Calculated properties

Compound; Symmetry; Method; Remark; Result
wurtzite zinc sulfide; -; PET-OMAD-S (machine-learned potential); -; lowest optical phonon at the zone centre (negative if imaginary) 71.94 cm⁻¹
ZrTa3Si4; Pmm2, orthorhombic; PW91; doubtful: it includes the strain energy of another functional's geometry; formation energy -0.3 eV/atom